DFT results

Within r2SCAN+rVV10, CaBi2Sb in P4/mmm is found to have a field gradient Vzz (Ca) of 0.68 ×10²¹ V/m², a field gradient's asymmetry (Ca) of 0.00, a quadrupole coupling size (Ca) of 0.666 MHz, a highest NQR line (Ca) of 0.143 MHz, a field gradient Vzz (Bi) of 40.9 ×10²¹ V/m² and a field gradient's asymmetry (Bi) of 0.22.